When a Cl atom occupying a C lattice site complexed with a Ti atom occupying a Si lattice site in 4H-SiC (lowest-energy configuration for each charge state) is calculated with DD-r2SCAN (remark: not checked against measurements), the charge-state transition level (3+/2+) referenced to the VBM is 1.76 eV, the ∂(ε(+3/+2) − E_VBM)/∂P is 6 meV/GPa and the pressure coefficient of EC − ε(+3/+2) is -3 meV/GPa.
We ran HSE06 on r2SCAN geometries on an H atom (neighbours In at 1.92 Å (which has 6 O), In at 1.93 Å (5 O); nearest O at 2.41 and 2.60 Å) at an O vacancy with one H 3.8 Å away (charge -1; as H on metal; the missing O was bonded to 3 In; the metals nearest to the vacant site are In at 1.8 Å, In at 1.9 Å, In at 2.2 Å, In at 3.5 Å and In at 3.5 Å) in amorphous In2O3 (remark: such values missed their lab check, which had only other elements; a learned potential made the glass; it may ionize in a larger cell; metals trap two of the electrons, and in HSE06 such forms are almost never as stable as charge +1) and found that its ²H quadrupolar coupling constant (C_Q) is 0.044 MHz and its EFG asymmetry parameter η is 0.45.
When the ligand transfer F* + AlCl(CH3)2 → CH3* + AlFCl(CH3), which hands CH3 to a top Zr atom (originally bonded to 6 F) on β-ZrF4(-111) surface (A = 1.80 nm² per surface cell) is calculated with transition-state theory on RPBE//r2SCAN+rVV10 (remark: r2SCAN+rVV10 missed its lab check on barriers; a higher saddle may lie on the way; a lower path may exist; the barrier may be largely the molecule's release from another site), the log10 of the rate of passing over the activation barrier in s⁻¹ per available site, gas reactant at 1 Torr, 150 °C is -12.0, the log10 of the rate of passing over the activation barrier in s⁻¹ per available site, gas reactant at 1 Torr, 250 °C is -10.0, the log10 of the rate of passing over the activation barrier in s⁻¹ per available site, gas reactant at 1 Torr, 350 °C is -8.6, the log10 k_ads→TS (s⁻¹) at 150 °C, adsorbed state as reactant is -0.8, the log10 k_ads→TS (s⁻¹) at 250 °C, adsorbed state as reactant is 1.6 and the log10 k_ads→TS (s⁻¹) at 350 °C, adsorbed state as reactant is 3.2.
We ran PBEsol on the band of the Hf-N stretch of NH2 bonded to Hf and N (one mode per cell) at the reacting site after the step O-HfCl3* + N2H4 → O-HfCl2(NHNH2)* + HCl (earlier: HfCl4 binds at O-H and loses Cl as HCl) on (101) surface of α-cristobalite SiO2 with 4.9 Q³ silanols/nm² (A_cell = 1.6 nm²) (remark: another conformer than in r2SCAN+rVV10; the product may have lower forms) and found that its average length of the stretching bonds is 2.272 Å.
When the aqueous cleavage of the Si-Si bond of SiH(OH)-SiH2 in the ring SiH(OH)(SiH2)5 (a cluster model of amorphous silicon) by F⁻ (associative pathway, 3 additional explicit waters, etchant concentration 1 mol/L) is calculated with LC-ωPBE-D3(BJ)/SMD//B3LYP-D4 (remark: this method missed its lab check; the change with temperature is unreliable; rough, as its top isn't a saddle), the log10 k (Eyring, per bond, k in s⁻¹, 80 °C, 1 M etchant) is 0.3.
When gaseous SiCl2(hfac) (name: dichloro(hexafluoroacetylacetonato)silicon) is calculated with ωB97M-V//ωB97X-D3(BJ) (remark: not checked against measurements), the adiabatic electron affinity (AEA) is 2.23 eV.
When a Sb atom occupying a P lattice site in ordered Ga0.75Al0.25P [P-43m] (chemically ordered alloy, growth conditions giving the lowest formation energy, Δμ(Sb) = 0 eV, Δμ(P) = -0.58 eV with respect to elemental Sb and P) is calculated with r2SCAN with HSE06 band edges (remark: the defect may not keep this charge in a larger cell; not checked against measurements), the charge-state +1 formation energy (EF at the VB maximum) is 1.11 eV.
When Ag at the Σ3 (112)[1-10] symmetric tilt grain boundary in fcc Ir (one solute atom per 0.72 nm²) is calculated with r²SCAN (remark: only its sign was checked against measurements), the Rice-Wang change in work of separation per solute atom, solute at its most stable site on either fracture surface (negative if embrittling) is -1.61 eV and the work of separation with solute minus that without, per area (solute at the most stable site of either fracture surface) is -0.36 J m-2.
We ran rev-vdW-DF2 on a bilayer of GaSe-type In2SSe (S-In-In-Se from the bottom) midway between AbbA BaaB and AbbA CbbC stacking (atomic planes listed from the bottom, A/B/C for anions and a/b/c for cations) (remark: not checked against measurements) and found that its Δφ (electrostatic potential in vacuum, above minus below) is 411.3 mV.
When an ordered monolayer of the phosphonic acid C10H6F17O3P (R-PO(OH)2 → RPO3* + H2, R = 1H,1H,2H,2H-perfluorodecyl) on pristine (110) face of NiAl (grafting density 2.47 molecules/nm², 2 per simulation cell) is calculated with r2SCAN+rVV10 on rev-vdW-DF2 geometries (remark: not checked against measurements), the monolayer formation energy per molecule from the uncoated substrate and the vapor (negative values favorable) is -2.99 eV and the work function of the bare surface is 4.86 eV.
When a Ga atom (bonded to 4 O and 1 H; to 4 O without the defect; 1.74 Å from the defect) at interstitial H (charge -1; as H on metal; nearest metals Zn at 1.7 Å, Ga at 1.7 Å, Zn at 2.5 Å, Zn at 2.9 Å and Zn at 3.1 Å) in amorphous In-Ga-Zn-O (In:Ga:Zn = 1:3:6) is calculated with LAK on r2SCAN geometries (remark: such values missed their lab check; a learned potential made the glass; usually not the lowest form at this charge), the ⁷¹Ga C_Q is 15.6 MHz.
We ran rev-vdW-DF2 on the band of the bend of CH bonded to two C and Ru (mixed with the C-C stretch of CH bonded to two C and Ru; the 2nd highest in wavenumber of 7 such; 2 modes per cell) at the reacting site after the step RuCp2 → Ru(C5H5)* + C5H5* on Ru(0001) (clean) (A_cell = 1.0 nm²) (remark: not checked against measurements; the product may have lower forms) and found that its IR intensity per cell with the field normal to the surface is 0.0 km/mol.
We ran HSE06 on a Zr atom occupying an Al lattice site complexed with a vacancy on the N sublattice in aluminum nitride (AlN) (charge +1, spin 1/2, about Cs symmetry, nucleus: Al with 4 N at 1.87 to 1.89 Å, 3.18 Å from the atom with the most spin, mean of 2 alike) and found that its ²⁷Al nuclear quadrupole coupling constant (NQCC) is -3.35 MHz, its EFG asymmetry parameter η is 0.40, its local spin population from Voronoi analysis is 0.003 electrons, its l = 0 projected spin population in the atom's PAW sphere is 0.001 electrons and its site-projected net spin of p character (PAW sphere) is 0.001 electrons.
When the ligand transfer Cl* + CH3COOH → CH3COO* + HCl, which hands CH3COO to a top Cu atom (originally bonded to 3 Cl) on CuCl(110) facet (A = 1.60 nm² per surface cell) is calculated with r2SCAN+rVV10 (remark: the ligand ends on another atom; the product has a lower form; the whole slab distorted, so it may not be the real surface), the O-Cu distance in the product between the atoms that were meant to bond is 2.36 Å.
We ran r2SCAN+rVV10 on the polar Pca2₁ phase of HfO2 with 3.12 cat.% Ca and 6.25 cat.% Ta (unstressed, one Hf29Ta2CaO64 SQS, uniform polarization inversion, SA-type oxygen displacement across the cation planes, Pbcm structure on the path) (remark: not checked against measurements) and found that its polarization switching barrier is 163.6 meV per formula unit, its energy difference between the reversed and initial states at fixed dopant positions is -0.1 meV per formula unit and its spontaneous polarisation along c, taken as half the switched charge is 67.9 μC/cm².
We ran HSE06 (relaxed in HSE06) on an interstitial N2 molecule in a-GaZnO with Ga:Zn = 1:1 (void-adjacent site where it sits as molecular N2 in charge state 0, one N bonded to Zn at 2.33 Å and the other to no metal, EF at the CBM, relative to N2 gas) (remark: a learned potential made the glass; not checked against measurements; without dispersion; one site in one model) and found that its formation energy of the defect in the 0 charge state is 1.17 eV.